Computed values

the aqueous oxidation of the Ga-P bond of GaCl2(H2O)-PH2 (a cluster model of GaP) by H2O2 (3 further explicit waters, etchant at 1 mol/L, multistep oxidation) was studied in ωB97M-V/C-PCM//B3LYP-D4 (remark: this method missed its lab check; B3LYP-D4 and ωB97M-V disagree, so the saddle may be misplaced; probably too high, as this functional overestimates saddles with a long O-O bond; the metal has fewer neighbors than in many solids, so may react far more easily than its film; the metal may hold too few waters; ωB97M-V's barriers on metals are below measured ones), where its largest free energy barrier at 25 °C measured from the reactants or any preceding minimum equals 99.1 kJ mol⁻¹ and its log10 of the Eyring rate constant per bond (s⁻¹) at 25 °C and 1 M etchant equals -4.6.